At the r²SCAN+rVV10 level, a short-circuited Zr(0001)/Hf0.5Zr0.5O2(001)/Zr(0001) capacitor with a polar Pca2_1 film (8-cation-layer ordered-alloy film, hcp Zr coherently strained to it, single domain, atomically abrupt interfaces, cubic fluorite as the polarization reference) (remark: not checked against measurements) shows a principal strain ε_min of the electrode constrained to the film lattice (negative if compressive) of -6.6 % and a max. principal electrode strain for lattice matching to the film (tensile > 0) of -6.4 %.
At the r²SCAN+rVV10 level, a shorted capacitor of polar (Pca21) ZrO2 (001) between Ta-ended TaN(111) electrodes (8 cation planes thick, rock-salt TaN strained to fit the film, abrupt single-domain model, polarization counted from cubic fluorite) (remark: not checked against measurements) shows a principal strain ε_min of the electrode constrained to the film lattice (negative if compressive) of -2.2 % and a max. principal electrode strain for lattice matching to the film (tensile > 0) of -1.9 %.
According to r²SCAN+rVV10, the W(110)/wz-Al0.67Sc0.33N(0001)/W(110) heterostructure under short-circuit conditions (bcc tungsten constrained to the film's in-plane cell, ordered alloy 6 cationic layers thick with minority cations along zigzag chains, one domain, sharp interfaces) (remark: not checked against measurements) has a principal strain ε_min of the electrode constrained to the film lattice (negative if compressive) of -4.7 % and a max. principal electrode strain for lattice matching to the film (tensile > 0) of 3.2 %.
According to r²SCAN+rVV10, a wurtzite GaN(0001) film sandwiched between C-terminated TiC(111) electrodes under short-circuit conditions (single-domain film of 8 cation layers, rocksalt TiC strained to the film lattice) (remark: not checked against measurements) has a principal strain ε_min of the electrode constrained to the film lattice (negative if compressive) of 4.2 % and a max. principal electrode strain for lattice matching to the film (tensile > 0) of 4.2 %.
At the r²SCAN+rVV10 level, tetragonal (P4mm) BaTiO3(001) sandwiched between short-circuited Ag(001) electrodes (17 cation planes thick, ending in TiO2, fcc Ag strained to fit the film, abrupt single-domain model) (remark: not checked against measurements) shows a principal strain ε_min of the electrode constrained to the film lattice (negative if compressive) of -2.9 % and a max. principal electrode strain for lattice matching to the film (tensile > 0) of -2.9 %.
According to r²SCAN+rVV10, a shorted capacitor of tetragonal (P42/nmc) ZrO2 (100) between Mo(110) electrodes (8 cation planes thick, clamped to the polar phase's lattice, pseudocubic indices, fourfold axis in the plane along the polar phase's long axis, bcc Mo strained to fit the film, abrupt single-domain model) (remark: not checked against measurements) has a principal strain ε_min of the electrode constrained to the film lattice (negative if compressive) of 1.2 % and a max. principal electrode strain for lattice matching to the film (tensile > 0) of 3.0 %.
According to r²SCAN+rVV10, a shorted capacitor of tetragonal (P4mm) PbTiO3 (001) between RuO2-ended SrRuO3(001) electrodes (17 cation planes thick, ending in PbO, at -3% biaxial strain, cubic perovskite SrRuO3 strained to fit the film, abrupt single-domain model) (remark: not checked against measurements) has a principal strain ε_min of the electrode constrained to the film lattice (negative if compressive) of -4.0 % and a max. principal electrode strain for lattice matching to the film (tensile > 0) of -4.0 %.
At the r²SCAN+rVV10 level, a shorted capacitor of tetragonal (P4mm) PbTiO3 (001) between TiN(001) electrodes (17 cation planes thick, ending in TiO2, rock-salt TiN strained to fit the film, abrupt single-domain model) (remark: not checked against measurements) shows a principal strain ε_min of the electrode constrained to the film lattice (negative if compressive) of -8.1 % and a max. principal electrode strain for lattice matching to the film (tensile > 0) of -8.1 %.